Simulation summary

Si3N4-capped fcc Ir(100) with a thin, melt-quenched cap, film areal density 47×10¹⁴ cm⁻², averaged over 2 structural models, A = 118 Å² by DFT-r2SCAN (remark: a learned potential made the layer) → mean length of the Ir–N bonds joining the added atoms to the substrate 2.09 Å, mean length of the Ir–Si bonds joining the added atoms to the substrate 2.62 Å